Calculations on C2SiZr (R3m, #160) with PET-MAD-S 1.6 (machine-learned potential) yield a lowest optical phonon at the zone centre (negative if imaginary) of 155.7 cm⁻¹.
Calculations on NiGaF5 (Cmcm) with PBE+U yield a lattice constant a of 3.690 Å, a lattice constant b of 10.02 Å and a lattice constant c of 9.622 Å.
With GGA-PBEsol, we obtain for Fe2PdMn (P3m1) (remark: not the ground state; doubtful) a density of 9.906 g/cm³, a mean distance to the nearest neighbour of 2.417 Å, a lattice constant a of 2.553 Å, a lattice constant c of 8.106 Å and a mean distance from the Mn site to its 12 nearest neighbours of 2.517 Å.
Calculations on Bi2FeO6Sc (R3, #146) (-0.5% biaxial strain in the (0001) plane) with PBE+U yield a largest spin moment on one atom of 4.233 μB.